At the DFT-r2SCAN level, tetragonal Al₂NbTi₉ (space group P4/mmm) shows a max. atomic-sphere spin moment ms of 0.45 Bohr magnetons, a mean spin-splitting energy over the uppermost 1 eV of the occupied bands of 0.036 eV, an avg. spin splitting (CBM to CBM + 1 eV) of 0.034 eV, a maximum current spin polarization of 6 % and an energy by which the best altermagnetic configuration is favored over the best non-altermagnetic one of -12 meV per magnetic atom.

At the DFT-r2SCAN level, tetragonal Pt₄MnBa₂Sb₃ (space group P-4m2) shows a max. atomic-sphere spin moment ms of 4.21 Bohr magnetons.

According to DFT-r2SCAN, LiLu2OsO6 (space group P21/c) has a max. atomic-sphere spin moment ms of 1.35 Bohr magnetons and an energy by which the best altermagnetic configuration is favored over the best non-altermagnetic one of -0.8 meV per magnetic atom.

According to DFT-r2SCAN, orthorhombic CuCaCsF₆ (space group Imma) has a max. atomic-sphere spin moment ms of 1.16 Bohr magnetons, a mean spin-splitting energy over the uppermost 1 eV of the occupied bands of 0.020 eV, an avg. spin splitting (CBM to CBM + 1 eV) of 0.012 eV and an energy by which the best altermagnetic configuration is favored over the best non-altermagnetic one of 3.3 meV per magnetic atom.

At the DFT-r2SCAN level, orthorhombic Ca₃O₆As (space group Cmc2₁) shows a max. atomic-sphere spin moment ms of 0.42 Bohr magnetons and an energy by which the best altermagnetic configuration is favored over the best non-altermagnetic one of -16 meV per magnetic atom.

According to DFT-r2SCAN, La4FeSn8 (space group Pmm2) has a max. atomic-sphere spin moment ms of 2.69 Bohr magnetons.

According to DFT-r2SCAN, triclinic Mn₁₇Sc₂ (space group P1) has a max. atomic-sphere spin moment ms of 3.73 Bohr magnetons.

According to r2SCAN+U, tetragonal CuY₂O₄ (space group I4/mmm) has a max. atomic-sphere spin moment ms of 0.57 Bohr magnetons.

At the r2SCAN+U level, monoclinic CoF₃ (space group C2/c) shows a max. atomic-sphere spin moment ms of 3.11 Bohr magnetons, a mean spin-splitting energy over the uppermost 1 eV of the occupied bands of 0.061 eV, an avg. spin splitting (CBM to CBM + 1 eV) of 0.029 eV and an energy by which the best altermagnetic configuration is favored over the best non-altermagnetic one of 35 meV per magnetic atom. In the lab, CoF3 (R-3c) shows an ordered moment of 4.4 μB (for Co, 4.2 K).

According to DFT-r2SCAN, TiCoRh4Zn2 (space group P4/mmm) has a max. atomic-sphere spin moment ms of 2.44 Bohr magnetons.

According to DFT-r2SCAN, monoclinic SnRhCa₂O₆ (space group P2₁/c) has a max. atomic-sphere spin moment ms of 0.50 Bohr magnetons and an energy by which the best altermagnetic configuration is favored over the best non-altermagnetic one of -10 meV per magnetic atom.

According to r2SCAN+U, Ba2CoInO5 (space group P21) has a max. atomic-sphere spin moment ms of 2.70 Bohr magnetons and an energy by which the best altermagnetic configuration is favored over the best non-altermagnetic one of -72 meV per magnetic atom.